Computed values

RPBE//r²SCAN+rVV10 run on α-cristobalite SiO2(101) with 4.9 single silanols per nm², reaction O-AlEt2* + OH → O-AlEt(OH)* + Et (ligand's substitution by a radical; following O-H* + AlEt3 → O-AlEt2* + C2H6; the grafted Al is bonded to one O and one OH of the surface), 1.63 nm² cell (remark: not checked against measurements; the surface has already gained unpaired spins) finished: adsorption energy of the reactant before it reacts (negative values mean binding) = -2.63 eV